Simulation summary

trigonal cesium thallium titanium fluoride CsTlTiF$_{6}$ (P3m1, No. 156) by GGA-PBE (remark: doubtful: the cell and its end members may not have kept one structure) => alloy formation enthalpy from the P$\bar{3}$m1 parent compounds Tl$_{2}$TiF$_{6}$ and Cs$_{2}$TiF$_{6}$ -2.403 meV/atom